## La8P3OS4 in R-3m, rhombohedral
r2SCAN+rVV10 results
states at the Fermi level: 0.37 per eV per atom

## HfNb6Mo2 in C2/m, monoclinic
r2SCAN meta-GGA results
resistivity times mean free path along worst axis: 11.2 ×10⁻¹⁶ Ω m²

## Tl2MnZr2Se6 in C2/m, monoclinic
r2SCAN+rVV10 results
electron density of states mass: 2.9 m_e
effective density of conduction states at 300 K: 1.2e+20 per cm³
distance to the next conduction band of its spin: 0.03 eV
hole mass: 0.60 m_e
hole density of states mass: 1.4 m_e
effective density of valence states at 300 K: 4e+19 per cm³

## CuNiTe3 in Cmc2_1, orthorhombic
r2SCAN meta-GGA results
electrons per atom (filled shells, Cu 3d): 9.7
band centre from the Fermi level (filled shells, Cu 3d): -3.10 eV
electrons per atom (filled shells, Ni 3d): 8.8
band centre from the Fermi level (filled shells, Ni 3d): -2.48 eV
electrons per atom (filled shells, Te 5s): 1.9
band centre from the Fermi level (filled shells, Te 5s): -11.94 eV